DFT results

| Crystal | System | Functional | Remark | Maximum H-Si-O angle [°] |
|---|---|---|---|---|
| gaseous SiH3(OPh)⁻ | doublet, anion of: (phenoxy)silane | ωB97X-D3(BJ) | the ion is at best metastable | 165 |